HSE06 run on ordered Na0.75Li0.25N3 in C2/m (remark: doubtful: it includes the strain energy of another functional's geometry) finished: enthalpy of mixing ΔH_mix from the C2/m end members LiN3 and NaN3 = 10.28 meV atom⁻¹